{"compound": "rhombohedral CdGa10O16", "space_group": "R3m", "system": "(10-11) facet", "method": "r2SCAN", "remark": "may be polar", "surface energy [J/m²]": 1.22}